First-principles data

r2SCAN+rVV10 run on anatase TiO2 supercell of 16 formula units with 1 Sb substituting for Ti and 1 N for O, cell relaxed to zero stress, most favorable configuration found, in space group Pm (remark: not checked against measurements) finished: effective CN of Sb atoms = 6, maximum Sb displacement from the ideal position = 0.03 Å, maximum O displacement from the ideal position = 0.07 Å, maximum N displacement from the ideal position = 0.05 Å